Computed values

formula; case; theory; work function [eV]
Pt2B; (10-11) slab, about 10 Å thick, with Au for the outermost Pt; MS1; 5.2